DFT results

With r2SCAN+D3(BJ), we obtain for chromium trioxide (CrO<sub>3</sub>) (Ama2) (+3% [100] uniaxial strain, lateral dimensions fixed) (remark: doubtful) an electron band mass of 4.63 mₑ. Calculations on B1 N2 Sc1 (P3m1) with DFT (r2SCAN) (remark: doubtful) yield an electron band mass of 1.57 mₑ. Experimentally, unstrained TiO2 (anatase, I41/amd) has an electron mass of 1 m_e (single crystal). Calculations on titanium dioxide (TiO<sub>2</sub>) (Pnma) (+1.5% (001) biaxial strain) with DFT (LDA) yield an electron band mass of 0.86 mₑ. Calculations on Al1 Ga1 N4 Sc2 (P-1) (P-1 ordering, 80% unlike pairs) with r2SCAN+rVV10 yield an electron band mass of 0.43 mₑ.